DFT results

According to r2SCAN+rVV10, Mo(NtBu)2(NMe2)2 adsorbed on amorphous HfO2 with 6.7 OH per nm² (coverage 0.42 per nm², intact) (remark: one small patch, and a learned potential made the glass; at best metastable, as a reacted form is lower in r2SCAN+rVV10) has a d_min(N_ads-Hf_surf) of 2.47 Å, a d_min(Mo_ads-O_surf) of 2.32 Å, a largest Mo-N bond length change, adsorbed minus free molecule of 0.148 Å, a largest C-N bond length change, adsorbed minus free molecule of 0.032 Å and a largest C-H bond length change, adsorbed minus free molecule of -0.013 Å.